First-principles data

According to DFT-r2SCAN, near-interface Al_Ga in an a-Al2O3/a-InGaZnO4 stack (6.3 Å into the amorphous InGaZnO4 from interface 1) (remark: one site in one model; shallow levels aren't counted) has a stable charge state q for any EF in the a-InGaZnO4 gap of 0.00 e.
At the r²SCAN on r²SCAN+rVV10 geometries level, a Cl atom (in a molecule with no bond to the surface; bonded to Si; accepting an H bond from O) of intact adsorbed SiMe3Cl on amorphous Al2O3 with 7.2 OH per nm² (coverage 0.90 per nm²) (remark: one small patch, and a learned potential made the glass; the surface is metastable, as it has a lower form; at best metastable, as a reacted form is lower) shows a ground-state partial charge on Cl from Bader analysis of -0.78 e, a q_Bader(Cl) with the core hole (hole charge included) of 0.00 e and a core-hole-induced increase in the adsorbate's Bader electron count (overestimates CT) of 0.08.
According to harmonic transition-state theory on r²SCAN+rVV10//rev-vdW-DF2, the surface reaction CH2C(CH)CH2O(ads) + O(ads) → CH2C(C)CH2O(ads) + OH(ads) on Ru(10-15) (remark: the same calculation in rev-vdW-DF2 missed its lab check on barriers) has a log10 k_fwd (s⁻¹ per site, unit coverages) at 200 °C of 0.7, a log10 k_fwd (s⁻¹ per site, unit coverages) at 300 °C of 2.8, a log10 k_fwd (s⁻¹ per site, unit coverages) at 400 °C of 4.4 and a log10 kb (s⁻¹ per site, unit coverages) at 300 °C of -0.3.
At the transition-state theory on ωB97M-V//r²SCAN+rVV10 level, the reaction Ru(CO)3(tmm·H)* + H2 → Ru(CO)2(tmm·H)(H2)* + CO on methylated amorphous SiO2 (a model of SiOCH), with 2.8 Si-CH3 and 1.4 OH per nm², carrying the product of O-H* + Ru(tmm)(CO)3 → O-Ru(CO)3(tmm·H)* (1.45 nm² cell, gas at 10 Pa) (remark: not checked against measurements; a lower path may exist; one patch of a glass that a learned potential made; the precursor's own reaction is doubtful; the slab may have a lower form; with estimated vibrations) shows a log10 of the forward rate constant from the adsorbed state (s⁻¹) at 250 °C of -4.8.
At the TASK level, a C vacancy near the interface of SiO2 on 4H-SiC(11-20) (3.8 Å into the 4H-SiC from interface 1, at a site bonded to 4 Si) (remark: one site in one model; the same calculation in HSE06 missed its lab check) shows an effective correlation energy U_eff at charge state +1 of 0.16 eV, an effective correlation energy U_eff at charge state 0 of 1.15 eV and an effective correlation energy U_eff at charge state -1 of -0.18 eV.
At the optB88-vdW on rev-vdW-DF2 geometries level, an ordered monolayer of the phosphonic acid C6H6F9O3P (R-PO(OH)2 → RPO3H* + ½ H2, R = 1H,1H,2H,2H-perfluorohexyl) on adsorbate-free Cu(111) surface (remark: not checked against measurements; a small difference, which magnifies errors) shows a differential reaction energy per molecule from 2.60 to 3.04 molecules/nm² (negative = favorable) of -4.1 eV and a differential reaction energy per molecule from 3.04 to 3.64 molecules/nm² (negative = favorable) of -2.1 eV.
At the optB88-vdW//rev-vdW-DF2 level, H2 adsorbed on the Ni(111) surface (remark: the same calculation in rev-vdW-DF2 missed its lab check on binding energies) shows a harmonic Gibbs free energy of adsorption at 10 Pa and 200 °C of 0.72 eV, a harmonic Gibbs free energy of adsorption at 10 Pa and 300 °C of 0.91 eV and a harmonic Gibbs free energy of adsorption at 10 Pa and 400 °C of 1.09 eV.
According to HSE06 on r²SCAN geometries, a Ga atom (bonded to 4 O; 3.16 Å from the defect) at an O vacancy (charge +2; the missing O was bonded to 1 In, 1 Ga and 1 Zn; nearest metals Ga at 2.3 Å, In at 2.5 Å, Zn at 2.7 Å, Ga at 2.7 Å and Ga at 3.2 Å) in amorphous InGaZnO4 (a-InGaZnO4) (remark: such values missed their lab check; a learned potential made the glass) has a ⁷¹Ga QCC (C_Q) of -21.1 MHz.